Calculated properties

- InBr (indium(I) bromide) (Cmcm, orthorhombic), +1% uniaxial strain parallel to [100]: LDA strain energy 0.106 meV/atom, σ (uniaxial, tension positive) 0.162 GPa
- MoTi2ZrN4 (R3m, rhombohedral), (10-10)-plane biaxial strain: +3.6%: PET-MAD-S 1.6 (machine-learned potential) strain energy 30.67 meV/atom, mean biaxial stress (tension positive) 13.22 GPa
- Sc3LuLa4O12 (P-1, triclinic), +2% axial strain along [001] at fixed cross-section: PBEsol strain energy 3.551 meV/atom, σ (uniaxial, tension positive) 4.498 GPa
- CsPbBr2Cl (P4/mmm), +2% biaxial strain in the (110) plane, other dimensions held: LDA strain energy 5.289 meV/atom, mean biaxial stress (tension positive) 1.090 GPa
- Hf3ZrO8 (I-42m), +2% uniaxial strain along [001], other dimensions held: MACE-MPA-0 (machine-learned potential) strain energy 3.517 meV/atom, σ (uniaxial, tension positive) 4.751 GPa
- HgZn3Se2Te2 (P3m1), +3% biaxial strain in the (0001) plane, other dimensions held: Stillinger-Weber (force field) strain energy 19.84 meV/atom, mean biaxial stress (tension positive) 3.670 GPa
- Pd2Rh (C2/m, monoclinic), -1.5% uniaxial strain parallel to [100]: PET-MAD-S 1.6 (machine-learned potential) strain energy 2.131 meV/atom, σ (uniaxial, tension positive) -3.133 GPa
- InSc4N5 (R-3m, rhombohedral), (0001)-plane biaxial strain: -3%: MACE-MPA-0 (machine-learned potential) strain energy 32.56 meV/atom, mean biaxial stress (tension positive) -15.54 GPa
- Ir3RuO8 (R-3, rhombohedral), (11-20)-plane biaxial strain: +3%, cell clamped out of plane: PBE strain energy 33.88 meV/atom, mean biaxial stress (tension positive) 17.39 GPa
- GeSi2O6 (C222, orthorhombic), +1% axial strain along [100] at fixed cross-section: rigid-ion Morse (force field) strain energy 0.864 meV/atom, σ (uniaxial, tension positive) 1.853 GPa
- GaAlN2 (P3m1, trigonal), -1% uniaxial strain parallel to [1-100]: SevenNet-0 (machine-learned potential) strain energy 0.923 meV/atom, σ (uniaxial, tension positive) -2.638 GPa
- Ag2CaGeO4 (I-42m, tetragonal), +2.4% axial strain along [100] at fixed cross-section: PBEsol strain energy 2.764 meV/atom, σ (uniaxial, tension positive) 2.792 GPa
- Pt3PdSi4 (Pm), +2% biaxial strain in the (010) plane, other dimensions held: MACE-MPA-0 (machine-learned potential) strain energy 14.07 meV/atom, mean biaxial stress (tension positive) 7.001 GPa
- α-hafnium, (10-10)-plane biaxial strain: +0.75%: PET-OMAD-S (machine-learned potential) strain energy 1.255 meV/atom, mean biaxial stress (tension positive) 1.260 GPa
- SnS (tin monosulfide), sheet, uniaxial Δa/a0 = +1.6%, with a the shortest lattice vector: PET-OMat-S (machine-learned potential) strain energy 0.788 meV/atom, in-plane uniaxial stress (+ tensile, − compressive) 0.367 N/m
- B11 CuTi, -0.8% uniaxial strain parallel to [100]: SevenNet-l3i5 (machine-learned potential) strain energy 0.162 meV/atom, σ (uniaxial, tension positive) -0.446 GPa
- ZrMoCN (P-3m1), -1.5% biaxial strain in the (0001) plane: PET-MAD-S 1.6 (machine-learned potential) strain energy 6.129 meV/atom, mean biaxial stress (tension positive) -5.588 GPa
- HgZnS2 (Cm), +1.5% biaxial strain in the (010) plane, other dimensions held: SevenNet-l3i5 (machine-learned potential) strain energy 4.124 meV/atom, mean biaxial stress (tension positive) 1.819 GPa
- Ta2NbTi2C5 (C2/m, monoclinic), (100)-plane biaxial strain: +0.75%: SevenNet-0 (machine-learned potential) strain energy 1.668 meV/atom, mean biaxial stress (tension positive) 3.249 GPa
- Nb2TiRe (P2/m), +2.4% biaxial strain in the (001) plane, other dimensions held: PET-OMAD-S (machine-learned potential) strain energy 22.30 meV/atom, mean biaxial stress (tension positive) 8.745 GPa
- Ruddlesden-Popper Sr2TiO4 (I4/mmm), +1.5% biaxial strain in the (100) plane: r2SCAN strain energy 5.412 meV/atom, mean biaxial stress (tension positive) 4.118 GPa
- hexagonal La2O2S (P-3m1), +2.4% biaxial strain in the (11-20) plane, other dimensions held: PET-OMat-S (machine-learned potential) strain energy 15.03 meV/atom, mean biaxial stress (tension positive) 4.788 GPa
- SiO2 (silica) (P6_222, hexagonal), +0.5% uniaxial strain parallel to [1-100]: non-SCC DFTB (tight binding) strain energy 0.125 meV/atom, σ (uniaxial, tension positive) 0.623 GPa
- NbTaP2 (Imm2, orthorhombic), -1% uniaxial strain parallel to [100]: MACE-MPA-0 (machine-learned potential) strain energy 1.469 meV/atom, σ (uniaxial, tension positive) -3.051 GPa
- InGa3O6 (Cm), +2.4% biaxial strain in the (100) plane: PBE strain energy 5.900 meV/atom, mean biaxial stress (tension positive) 3.252 GPa
- GeSiO4 (Cmmm), +1% uniaxial strain along [010]: r2SCAN (remark: doubtful: it includes the strain energy of another functional's geometry) strain energy 1.839 meV/atom
- R-niobium(V) oxide, (001)-plane biaxial strain: -2%: PBE (remark: doubtful) strain energy 12.98 meV/atom
- AlScLa2O6 (I4/m, tetragonal), (001)-plane biaxial strain: +1%: r2SCAN strain energy 2.192 meV/atom, mean biaxial stress (tension positive) 3.139 GPa
- Ti3SiSe8 (C2/m, monoclinic), (100)-plane biaxial strain: -1.6%: PET-OMat-S (machine-learned potential) strain energy 3.977 meV/atom, mean biaxial stress (tension positive) -1.870 GPa
- HfZrTaSe6, sheet, +1.5% biaxial strain in its plane: PET-MAD-S 1.6 (machine-learned potential) strain energy 4.858 meV/atom, average in-plane stress (tensile positive) 1.267 N/m
- HfCo2Si2 (I4/mmm, tetragonal), (001)-plane biaxial strain: +2.4%: PET-OMat-S (machine-learned potential) strain energy 15.09 meV/atom, mean biaxial stress (tension positive) 7.098 GPa
- CuNi2Ru2 (C2/m, monoclinic), (100)-plane biaxial strain: -2.4%: MACE-MPA-0 (machine-learned potential) strain energy 15.49 meV/atom, mean biaxial stress (tension positive) -8.444 GPa